First-principles data

clean Al(111) surface, surface Al atom (bonded to 6 Al, and to N of the adsorbate; 0.6 Å above the adsorbate-free surface's top heavy atom) beside the adsorbed product of the step SiMe3(NMe2) → SiMe3* + NMe2*, θ = 0.91 nm⁻² | r²SCAN+rVV10 (remark: the product may have lower forms) | shortest Al-Al bond distance 2.86 Å | longest Al–Al bond 2.93 Å | surface–adsorbate Al–N bond length 1.85 Å